Computed values

| Compound | Space group | Case | Functional | Result |
|---|---|---|---|---|
| FrAt | Pm-3m | (110) surface, 6.6 Å film | r²SCAN | surface energy per unit area 0.12 J/m2 |
| Cu<sub>3</sub>Pd | - | (100)-oriented film, approximately 7 Å thick, with Zn on the outermost Cu sites | DFT-LDA | WF 4.75 eV |
| KNaTl2Br4 | P2/m | In substituting for Tl (site 1 of 2), 1 in 8 | HSE | calculated width of the largest electronic gap close to E<sub>F</sub> 3.744 eV; calculated occupied-unoccupied gap 3.744 eV |
| (010) Mo<sub>3</sub>V surface | Immm, No. 71 | 8.7 Å thin film | PET-MAD-S 1.6 (machine-learned potential) | surface energy per unit area 2.99 J/m2 |